The (110) surface of Sc5Si2Te2 (Cmce) (12.9 Å film) was studied in HSE, where its work function equals 3.85 eV. Within r²SCAN+rVV10, the neutral lutetium vacancy in a sheet of LuH2Br (relative to the pure elements, supercell of 32 atoms) is found to have a ΔEf of 6.83 eV. Within HSE, the neutral magnesium vacancy (site 1 of 3) in ordered Mg0.5Cd0.5S (P3m1, No. 156) (calculated in a cell of 48 atoms) is found to have a calculated maximum gap around the Fermi energy of 1.826 eV, a calculated gap between the highest occupied and lowest unoccupied levels of 0.707 eV, a M_tot per cell of 2 μB and a largest local spin magnetic moment μ_spin of 0.393 μB. The neutral iridium vacancy (site 2 of 2) in Al4CuIr3 (P4/mmm, No. 123) (relative to the pure elements, supercell of 32 atoms) was studied in HSE (remark: doubtful: it includes the strain energy of another functional's geometry), where its ΔEf equals 2.10 eV. A neutral lanthanum self-interstitial in Al4Au3La2Ge (P-4m2, No. 115) (relative to the pure elements, supercell of 30 atoms) was studied in optB88-vdW (remark: doubtful: it includes the strain energy of another functional's geometry), where its ΔEf equals 4.31 eV. WV2Si6 (C222, No. 21) was studied in HISS, where its electronic DOS in a window of about ±0.2 eV centered on the Fermi energy equals 0.213 states/eV per atom. Within r²SCAN+D3(BJ), Zn3Cu2PtHf3 (P31m, No. 157) is found to have an electronic DOS in a window of about ±0.4 eV centered on the Fermi energy of 0.647 states/eV per atom. Within HSE, a neutral aluminum-on-silicon antisite defect in Al3Ca4Si (Pmm2, No. 25) (calculated in a cell of 32 atoms) is found to have an electronic DOS in a window of about ±0.4 eV centered on the Fermi energy of 0.471 states/eV per atom. A neutral Mg vacancy (site 2 of 2) in Mg2AgInS4 (Cm) (32-atom cell, from the pure elements) was studied in HSE (remark: doubtful: it includes the strain energy of another functional's geometry), where its ΔEf equals 5.76 eV. a MoTa(110) slab (I4/mmm, No. 139) (14.4 Å thick film) was studied in HSE, where its electronic DOS in a window of about ±0.2 eV centered on the Fermi energy equals 0.673 states/eV per atom. Within LDA, a (101)-oriented slab of IrTa (~11 Å thick ({210} of the parent cubic lattice)) is found to have an electronic DOS in a window of about ±0.2 eV centered on the Fermi energy of 0.897 states/eV per atom. A calcium-on-yttrium substitution (8-fold site) in Y5Ge3 (P63/mcm, No. 193) (site fraction 1/20) was studied in r²SCAN, where its electronic DOS in a window of about ±0.4 eV centered on the Fermi energy equals 0.496 states/eV per atom. Within PBEsol+SOC, CsNpCuS3 (Cmcm) is found to have a magnetic moment of 0.44 μ_B/atom. The neutral rhodium vacancy (site 1 of 3) in CuRh5Ti4 (P4/mmm, No. 123) (relative to the pure elements, supercell of 40 atoms) was studied in BEEF-vdW (remark: doubtful: it includes the strain energy of another functional's geometry), where its ΔEf equals 2.01 eV. Cu4Ni (I4/mmm, No. 139) was studied in PET-OMat-S (machine-learned potential), where its modulus of rigidity (Hill average) equals 57.26 GPa, its E_VRH equals 153.0 GPa, its elastic stiffness coefficient c11 equals 247.0 GPa, its elastic stiffness coefficient c12 equals 78.78 GPa, its elastic stiffness coefficient c13 equals 138.2 GPa and its elastic stiffness coefficient c33 equals 191.1 GPa. Within HSE12s, a chlorine-on-nitrogen substitution (site 3 of 4) in W3Ta3C2N4 (P3m1, No. 156) (site fraction 1/16) is found to have an electronic DOS in a window of about ±0.4 eV centered on the Fermi energy of 0.199 states/eV per atom.